r2SCAN+D3(BJ) run on trigonal ordered W0.5Mo0.5SeTe [P3m1, #156], iodine-for-tellurium substitution (site 2 of 4), sublattice concentration 1/12 finished: unit-cell parameter a = 3.412 Å, unit-cell parameter c = 27.22 Å, ⟨d⟩ from the doped site to its 3 NNs = 2.762 Å, per-atom volume change ΔV/V_0 = -0.001 %